DFT results

Q: What does r2SCAN give for Hg24Pb17Se11 (P4/mmm)?
A: The atomic volume is 27.8 Å^3/atom.